Computed values

Compound  Symmetry  Case  Theory  Remark  Result
Sn4S5SeTe2  Pm, No. 6  Br substitutional on S (BrS) (site 5 of 5), 1 out of 10  optPBE-vdW  -  DOS within ~0.4 eV of E_F 0.282 states/eV per atom
Ca7Sn2GeN2  Cmmm, No. 65  neutral Ca vacancy (VCa) (site 2 of 4), supercell of 24 atoms  MS1  -  DOS within ~0.4 eV of E_F 0.335 states/eV per atom
Au3Ag12In  P4/mmm  -  BEEF-vdW  -  DOS within ~0.4 eV of E_F 0.276 states/eV per atom
Ti2CoGa3  P63/mmc, No. 194  -  r2SCAN  -  DOS within ~0.4 eV of E_F 0.514 states/eV per atom; spin polarization around the Fermi energy 4.18 %; largest atomic spin magnetic moment 0.992 Bohr magnetons
Hf4Bi2AsP  P-3m1, No. 164  neutral Hf vacancy (VHf) (next to 3 P), supercell of 32 atoms  LDA  -  DOS within ~0.4 eV of E_F 0.467 states/eV per atom
MnP-type WP  Pnma  Ag substituting for W, 1 in 16  optB88-vdW  -  DOS within ~0.4 eV of E_F 0.475 states/eV per atom
Ge6Si3C  I-4m2, No. 119  B substitutional on C (BC), 1 out of 5  HSE06  -  DOS within ~0.4 eV of E_F 0.092 states/eV per atom
Nb2AlSb3  P-4m2  neutral Al-on-Sb antisite (8-fold site), 24-atom cell  LDA  -  DOS within ~0.4 eV of E_F 0.371 states/eV per atom
CaPdIn  P31m  Pt substituting for Pd (next to 3 Ca and 6 In), 1 in 9  HSEsol  -  DOS within ~0.4 eV of E_F 0.398 states/eV per atom
Ta3Pd7Au2  I4/mmm, No. 139  W substitutional on Ta (WTa) (next to 12 Pd), 1 out of 6  HSE03  -  DOS within ~0.4 eV of E_F 0.447 states/eV per atom
BaMg2AuSi  I4mm, No. 107  Zn substitutional on Au (ZnAu), 1 out of 5  AM05  -  DOS within ~0.4 eV of E_F 0.420 states/eV per atom
Zr2MnZn  P4/mmm, No. 123  neutral Zr-on-Zn antisite (ZrZn), supercell of 32 atoms  HSE06  -  DOS within ~0.4 eV of E_F 0.642 states/eV per atom
TiRhCo4  F-43m, No. 216  -  PBEsol  -  DOS within ~0.4 eV of E_F 1.265 states/eV per atom; spin polarization around the Fermi energy -56.32 %; largest atomic spin magnetic moment 1.548 Bohr magnetons
TaTiNbW4Cr  Cm  -  r2SCAN  -  DOS within ~0.4 eV of E_F 0.840 states/eV per atom; TaNb2W4Cr–TaTi2W4Cr mixing energy (R-3m endmembers as reference) -2.060 meV per atom
In3SbSe2  I4/mmm, No. 139  -  LDA  doubtful  DOS within ~0.4 eV of E_F 0.301 states/eV per atom
MgAg6Al  P4/mmm, No. 123  neutral Mg-on-Al antisite (MgAl), supercell of 32 atoms  HSEsol  -  DOS within ~0.4 eV of E_F 0.244 states/eV per atom
La2Pd4Al3Si  P-4m2  neutral Pd vacancy (site 1 of 3), 30-atom cell  r2SCAN+SOC  -  DOS within ~0.4 eV of E_F 0.547 states/eV per atom
HfTaFe4  F-43m, No. 216  neutral Ta vacancy (VTa), supercell of 24 atoms  rSCAN  -  DOS within ~0.4 eV of E_F 0.631 states/eV per atom; spin polarization around the Fermi energy -5.99 %; largest atomic spin magnetic moment 2.404 Bohr magnetons
Ca4Zn3Sn  R-3m, No. 166  -  r2SCAN  -  DOS within ~0.4 eV of E_F 0.565 states/eV per atom
ZrPd2Sb  P63/mmc, No. 194  Ge substitutional on Sb (GeSb), 1 out of 8  r2SCAN+SOC  -  DOS within ~0.4 eV of E_F 0.510 states/eV per atom
PS2  P-3m1, No. 164  -  r2SCAN+rVV10  -  DOS within ~0.4 eV of E_F 0.345 states/eV per atom
molybdenum  -  substitutional Ag atom (AgMo), 1 out of 32  LDA  -  DOS within ~0.4 eV of E_F 0.694 states/eV per atom
Sr2Pt4NiGa3  P-4m2, No. 115  -  HSE06  -  DOS within ~0.4 eV of E_F 0.366 states/eV per atom
HfCo4Ga3  P4/mmm  Sc substituting for Hf, 1 in 4  PBEsol  -  DOS within ~0.4 eV of E_F 0.636 states/eV per atom